Computed values

## Mn2As (space group F-43m), (110) surface, 5.8 Å film
PBEsol+SOC results
remark: doubtful: the run may have ended in a false, metastable or unconverged electronic or spin state
surface energy γ: 2.28 J m-2

## Eu₂Zn₄SiGe₃ (space group Amm2)
BLYP+U+SOC results
density of electronic states g(E) within roughly 0.4 eV on either side of the Fermi level: 0.303 states/eV per atom
maximum local spin moment: 6.705 μ_B
magnitude of the largest atomic orbital magnetic moment: 0.030 μ_B

## Ca₃PdIn₃Sn₂(101̄0) surface (space group P6̄2m), film thickness 19.6 Å
PBEsol results
surface energy γ: 0.82 J m-2

## MgHfRh4Zn2 (space group P4/mmm), neutral Rh-on-Mg antisite, 32-atom cell
r2SCAN results
density of electronic states g(E) within roughly 0.4 eV on either side of the Fermi level: 0.479 states/eV per atom